DFT results

Formula; Symmetry; System; Functional; Remark; Result
Pb2SSe; Pmmm; -; r2SCAN; -; "lattice constant a 4.294 Å; lattice constant b 6.084 Å; lattice constant c 12.89 Å"
Bi2Te3-type In2Te3; R-3m; Au substituting for In, 25% Au; r²SCAN+D3(BJ); -; density of states within about 0.4 eV of the Fermi level 0.384 states/eV per atom
VNb5(100) surface; C2/m; 9.7 Å film; PET-MAD-S 1.6 (machine-learned potential); -; surface energy 2.39 J/m2
AgLaSrSe3(100) surface; P21/m; 22.9 Å film; PBEsol; -; surface energy 0.72 J/m2
Ag2VAsO6; P-1; Nb substituting for V, 1 in 4; r²SCAN+D3(BJ); doubtful: it includes the strain energy of another functional's geometry; substitution energy -1.04 eV
Ba5Se3STe; Cm; -; HSE06; -; energy of formation -2.23 eV/atom
BaCu2HfSe4; I222; (001) surface, 12.7 Å film; r2SCAN; -; electron affinity 3.40 eV
MgCd2S3; P3m1; Al substituting for Cd (site 4 of 4), 1 in 12; r2SCAN; doubtful; substitution energy 0.13 eV
In2Pd4Ca; -; (100)-oriented slab, about 8 Å thick (on the ordered crystal's own axes), with Tl for the outermost In; HSE06; doubtful; density of states within about 0.2 eV of the Fermi level 0.339 states/eV per atom
RhCo6Pt; P4/mmm; neutral Co vacancy (next to 8 Co, 2 Pt and 2 Rh), 32-atom cell, from the pure elements; PBEsol; -; defect formation energy 1.78 eV
YIn7; Fm-3m; -; mBEEF; -; density of states within about 0.4 eV of the Fermi level 0.467 states/eV per atom
Sr3Pd4Sb4; Pmmm; -; AM05; -; density of states within about 0.4 eV of the Fermi level 0.343 states/eV per atom
Ga3NiRh2Hf3; P-62m; -; HSE06; -; computed band gap 0.00 eV
AlInSc2C; P4/mmm; cadmium-for-indium substitution, 1 in 6; r2SCAN; -; density of states within about 0.4 eV of the Fermi level 0.281 states/eV per atom
SnZr6Mg; P-6m2; -; r2SCAN; -; bulk modulus 94 GPa
L10 NiFe; P4/mmm; Al substituting for Fe, 1 in 16; r2SCAN; -; "lattice constant a 2.521 Å; lattice constant c 3.523 Å; mean distance from the doped site to its 12 nearest neighbours 2.523 Å; change in volume per atom 0.285 %"